Simulation summary

Task: estimate the PBEsol on r²SCAN+rVV10 geometries result for a polar Pca2_1 ZrO2(111) slab between the (0001) faces of two ruthenium electrodes shorted together (6 cation planes thick, hcp Ru strained to fit the film, abrupt single-domain model, polarization counted from cubic fluorite, with 1/2 F added for each outermost cation at its top interface) (remark: not checked against measurements; rough, as the potential in the film isn't linear).
Answer: up-minus-down polarization difference in n-type SBH, averaged over both electrodes 0.04 eV

Q: What does RPBE on r²SCAN+rVV10 geometries give for a polar Pca2_1 ZrO2(001) slab between the (110) faces of two tungsten electrodes shorted together (8 cation planes thick, bcc W strained to fit the film, abrupt single-domain model, polarization counted from cubic fluorite, with 1/2 O removed and 1/2 N added for each outermost cation at its top interface) (remark: not checked against measurements)?
A: The up-minus-down polarization difference in n-type SBH, averaged over both electrodes is -0.22 eV and the up-polarity energy with respect to down polarity is 0.07 J/m^2.

Task: estimate the r²SCAN+rVV10 result for a shorted capacitor of wurtzite Al0.67Sc0.33N (0001) between Pt(111) electrodes (8 cation planes thick, ordered alloy with zigzag chains of the rarer cation, fcc Pt strained to fit the film, abrupt single-domain model, with Ru in place of the metal of the electrode's first plane at its top interface) (remark: not checked against measurements; an electrode reconstructed).
Answer: up-minus-down polarization difference in n-type SBH, averaged over both electrodes -0.10 eV, up-polarity energy with respect to down polarity 1.39 J/m^2 and bias VTE on the top electrode for degenerate ±P states (linear approximation) -0.64 V

Task: estimate the RPBE on r²SCAN+rVV10 geometries result for a polar Pca2_1 ZrO2(001) slab between the (110) faces of two molybdenum electrodes shorted together (8 cation planes thick, bcc Mo strained to fit the film, abrupt single-domain model, polarization counted from cubic fluorite, with 1 O added for each outermost cation at its top interface) (remark: not checked against measurements).
Answer: up-minus-down polarization difference in n-type SBH, averaged over both electrodes -0.10 eV